First-principles data

According to DFT-r2SCAN, the (211) surface of TlTiWO5F (Ima2) (remark: perhaps lowered by a distortion) has a surface energy of 0.76 J/m².